Computed values

## MoTlOCl4 (C2), +1% uniaxial strain along [001]
r²SCAN+rVV10 results
magnetic moment: 0.14 Bohr magnetons per atom

## MgHf₂Ni₉ (P4/mmm), (001) biaxial strain, ε = +0.8%
r2SCAN results
strain along the (001) plane normal: -0.858 %

## KYZnCl₆ (P312)
BEEF-vdW results
remark: without LO-TO splitting
top zone-centre optical mode: 258 cm-1

## LiSbSe₂ (R3̄m)
PBEsol results
bulk modulus B: 43 GPa

## FeCo₄Sn₅ (P4/mmm)
PBEsol results
N(E) within ~0.2 eV of EF: 0.791 states/eV per atom
near-EF spin polarization: -41.66 %

## NiPtSi₂ (Pmn2₁)
optB86b-vdW results
N(E) within ~0.2 eV of EF: 0.264 states/eV per atom

## VZnGa2 (I-4m2), -1.2% uniaxial strain along [001]
PBEsol results
N(E) within ~0.2 eV of EF: 0.522 states/eV per atom
Fermi-surface average of vF: 3.490 10⁵ m/s
strain energy per atom: 1.429 meV/atom
uniaxial stress (+ tensile, − compressive): -2.563 GPa

## HfMo₃Se₂Te₆ (P3m1), -1.2% uniaxial strain parallel to [0001]
r²SCAN+rVV10 results
N(E) within ~0.4 eV of EF: 0.201 states/eV per atom

## Sr₄Ga₆O₁₂S (I4̄3m)
r2SCAN results
median optical excitation energy: 9.376 eV

## B₃NAs₂ (P3m1)
r2SCAN results
N(E) within ~0.4 eV of EF: 0.024 states/eV per atom

## Zr6C3N2 (C2/m)
MACE-MPA-0 (machine-learned potential) results
bulk modulus B: 200 GPa

## L12 TiCo₃ (Pm3̄m), +0.75% uniaxial strain parallel to [111]
TASK results
remark: doubtful
N(E) within ~0.2 eV of EF: 0.789 states/eV per atom
Fermi-surface average of vF: 2.922 10⁵ m/s
near-EF spin polarization: -91.28 %
highest spin moment of any atom: 1.287 Bohr magnetons

## TiMo₂Si₃C₆ (P3m1)
HSE06 results
remark: doubtful: it includes the strain energy of another functional's geometry
formation energy from the elements: 0.04 eV per atom

## Ag₂ZnSiO₄ (Pc), (001) biaxial strain, ε = -0.8%
PBEsol results
CBM effective mass: 0.31 m₀

## Ti₂TaMoC₃ (P1̄), (010) biaxial strain, ε = -1%
r2SCAN results
longest C–neighbour distance in the first coordination sphere: 2.231 Å
strain along the (010) plane normal: 0.681 %

## AgAuAl₂S₄ (P222₁), at the lattice parameters of AgAuGa₂S₄
PBEsol results
CBM effective mass: 0.18 m₀